DFT results

According to Band-to-band tunnelling model with HSE06 gap and PBE momentum matrix elements, a 10 µm, 7×10¹⁵ cm⁻³ doped 3C-SiC drift region (remark: an upper limit) has a log₁₀ of the tunnelling current density Jt at the breakdown voltage of -20 A/cm².
At the band-to-band tunnelling in the simulated diode, from HSE06-matched PBE bands level, an Al4As3Sb region 1 µm thick with a doping level of 1 × 10¹⁵ cm⁻³ (remark: an upper limit) shows a log₁₀ of the tunnelling current density Jt at the breakdown voltage of -20 A/cm².